Computed values

When a LaCu2(0001)/Cu(111) stack is calculated with r2SCAN+rVV10, the work of separation is 3.10 J/m², the shortest distance across is 2.45 Å and the contact potential is -0.598 eV. When a NdOBr(001)/MoSe2(0001) stack is calculated with r2SCAN+rVV10, the work of separation is 0.249 J/m², the shortest distance across is 3.74 Å and the interface dipole is -0.0975 eV.